Crystal  Symmetry  Case  Functional  Remark  Work function φ [eV]
Cu2SiS3  -  (010) film, about 11 Å thick (on the ordered crystal's own axes), with Te for the outermost S  TASK  -  3.43
CoTeI  Pmmn  2D sheet, thickness of 2 layers  rVV10  -  5.26
SrMgPtGa2  Imm2  (100) surface, 4.4 Å film  r²SCAN  -  2.78
ScGa  Cmcm  (100) surface, 15.8 Å film  r²SCAN  -  3.74
FeCoPI  Pmm2  2D sheet, thickness of 3 layers  r²SCAN  doubtful  3.02
HfNb<sub>2</sub>IrO<sub>8</sub>(010) surface  Cmmm  10.2 Å slab  HSE06  doubtful: the run may have ended in a false, metastable or unconverged electronic or spin state  4.33
VMo11  -  (001) film, about 13 Å thick ({110} on the underlying cubic axes)  PBEsol  -  4.65
FePt<sub>5</sub>Zn<sub>4</sub>(101) surface  P4/mmm  11.1 Å slab  optB88-vdW  -  4.15